Computed values

| formula | symmetry | theory | remark | result | lab value |
|---|---|---|---|---|---|
| orthorhombic CoGeSm | Pnma | r²SCAN | 4f moments left out | maximum atomic magnetic moment μ_max 1.46 Bohr magnetons; saturation magnetic polarisation Js 0.00 T; unsigned degree of spin polarisation at EF 0.00 %; energy of the lowest non-ferromagnetic order relative to the ferromagnetic state -67 meV per magnetic atom | - |
| orthorhombic FeGeTa | Pnma | r²SCAN | - | maximum atomic magnetic moment μ_max 2.51 Bohr magnetons; saturation magnetic polarisation Js 0.00 T; unsigned degree of spin polarisation at EF 0.00 %; energy of the lowest non-ferromagnetic order relative to the ferromagnetic state -44 meV per magnetic atom | - |
| rhombohedral GdKS2 | R-3m | r²SCAN | - | maximum atomic magnetic moment μ_max 6.97 Bohr magnetons; saturation magnetic polarisation Js 0.00 T; energy of the lowest non-ferromagnetic order relative to the ferromagnetic state -2 meV per magnetic atom | - |
| hexagonal As2CrZr | P63mc | r²SCAN | - | maximum atomic magnetic moment μ_max 2.95 Bohr magnetons; saturation magnetic polarisation Js 0.00 T; unsigned degree of spin polarisation at EF 0.00 %; energy of the lowest non-ferromagnetic order relative to the ferromagnetic state -49 meV per magnetic atom | - |
| tetragonal chromium oxide trifluoride (CrOF3) | P41 | r²SCAN+U | - | maximum atomic magnetic moment μ_max 0.89 Bohr magnetons; saturation magnetic polarisation Js 0.20 T; energy of the lowest non-ferromagnetic order relative to the ferromagnetic state 2 meV per magnetic atom | - |
| tetragonal MgMnPd6 | I4mm | r²SCAN | the magnetic order is undecided | maximum atomic magnetic moment μ_max 4.20 Bohr magnetons; saturation magnetic polarisation Js 0.51 T; unsigned degree of spin polarisation at EF 39 %; energy of the lowest non-ferromagnetic order relative to the ferromagnetic state 5 meV per magnetic atom | - |
| hexagonal Ba2Mn2OP2 | P63/mmc | r²SCAN+rVV10 | - | maximum atomic magnetic moment μ_max 3.75 Bohr magnetons; saturation magnetic polarisation Js 0.00 T; energy of the lowest non-ferromagnetic order relative to the ferromagnetic state -116 meV per magnetic atom | - |
| Ti2Te | C2/m | r²SCAN | - | maximum atomic magnetic moment μ_max 0.60 Bohr magnetons; saturation magnetic polarisation Js 0.00 T; unsigned degree of spin polarisation at EF 0.00 %; energy of the lowest non-ferromagnetic order relative to the ferromagnetic state -12 meV per magnetic atom | - |
| Gd3ScO6 | Ia-3 | r²SCAN | - | maximum atomic magnetic moment μ_max 6.85 Bohr magnetons; saturation magnetic polarisation Js 0.00 T; energy of the lowest non-ferromagnetic order relative to the ferromagnetic state -5 meV per magnetic atom | - |
| hexagonal iron distannide (FeSn2) | P6222 | r²SCAN | - | maximum atomic magnetic moment μ_max 2.65 Bohr magnetons; saturation magnetic polarisation Js 0.44 T; unsigned degree of spin polarisation at EF 6 %; energy of the lowest non-ferromagnetic order relative to the ferromagnetic state 11 meV per magnetic atom | FeSn2 (tetragonal, I4/mcm): ordered moment = 1.6 μB (for Fe, neutron diffraction) |
| Ba3Cr2Se6 | R-3c | r²SCAN | - | maximum atomic magnetic moment μ_max 2.98 Bohr magnetons; saturation magnetic polarisation Js 0.00 T; energy of the lowest non-ferromagnetic order relative to the ferromagnetic state -9 meV per magnetic atom | - |
| Cu2Zn3(PO4)4 | P1 | r²SCAN+U | the magnetic order is undecided | maximum atomic magnetic moment μ_max 0.30 Bohr magnetons; saturation magnetic polarisation Js 0.00 T; energy of the lowest non-ferromagnetic order relative to the ferromagnetic state 0.0 meV per magnetic atom | - |